According to r2SCAN+rVV10, orthorhombic CsPbBr3 (space group Pnma, orthorhombic) has a formation energy from the elements of -1.5 eV per atom.